Simulation summary

According to transition-state theory on r2SCAN+rVV10 (no better than guessing on published processes), the initial uptake of HfCl4 after the inhibitor acetylacetone (enol) (100 Pa; a layer with a one-molecule gap in each cell wherever it stays) on bare Cu(111) surface relative to amorphous SiO2 with 4.1 OH nm⁻² (precursor pressure at the surface 10 Pa) (remark: this method missed its lab check on sticking probabilities; first steps on ideal surfaces, not a film's selectivity; one patch of a glass that a learned potential made; the slab has a lower form; this approach missed its lab check on selectivity; uptake on Cu(111) may be too high) has a log10 of the uptake rate ratio of Cu(111) to SiO2 at 150 °C of 0.0, a log10 of the uptake rate ratio of Cu(111) to SiO2 at 250 °C of 0.0 and a log10 of the uptake rate ratio of Cu(111) to SiO2 at 350 °C of 0.0.